Simulation summary

Pd5BiSe2 [I4/mmm] was studied in r2SCAN+rVV10 (remark: metallic, and in good metals electrons carry most of the heat), where its κ_e at 300 K (Wiedemann–Franz, r2SCAN) equals 18 W/m·K, its B/G ratio equals 2.51, its longitudinal elastic wave velocity (v_l) equals 2.75 km s⁻¹, its shear wave velocity equals 1.40 km s⁻¹, its mean sound speed equals 1.57 km s⁻¹, its Θ_D equals 176 K and its κ_ph,min equals 0.44 W/m·K.